{"formula": "Cs2EuI4", "sg": "I4/mmm, No. 139", "xc": "r2SCAN+rVV10", "ΔHf [eV per atom]": -1.8}
{"formula": "Ag2PtI6", "sg": "P-31m, No. 162", "xc": "r2SCAN+rVV10", "ΔHf [eV per atom]": -0.2}
{"formula": "MgRhGe2", "sg": "Cmcm", "xc": "r²SCAN", "ΔHf [eV per atom]": -0.4}
{"formula": "CaSnS2", "sg": "Pmn2_1, No. 31", "xc": "r²SCAN", "ΔHf [eV per atom]": -1.4}